With AM05, we obtain for LaAg4In2 [I4/mmm] a D(E) averaged from about 0.2 eV below to about 0.2 eV above EF of 0.387 states/eV per atom. Calculations on BaNiLiGa [R3m, rhombohedral] with M11-L yield a D(E) averaged from about 0.2 eV below to about 0.2 eV above EF of 0.879 states/eV per atom and a Fermi velocity averaged over the Fermi surface of 2.537 10⁵ m/s.